Computed values

r2SCAN (on a learned potential's structures, which DFT didn't relax again where its forces were small, with any size correction from that potential's own relaxations) gives Sr2TiGeO6 (Fm-3m) (ion: H, by: interstitial, directions: 3) an Em (H_i, 3D) of 0.31 eV.
r2SCAN (on a learned potential's structures, which DFT didn't relax again where its forces were small, with any size correction from that potential's own relaxations) gives LiMg3 (P4/mmm) an Em (H_i, 3D) of 0.32 eV.
r2SCAN (on a learned potential's structures, which DFT didn't relax again where its forces were small, with any size correction from that potential's own relaxations) gives Sr3ScGaO6 (R-3c) (ion: H, by: interstitial, directions: 3) an Em (H_i, 3D) of 0.78 eV.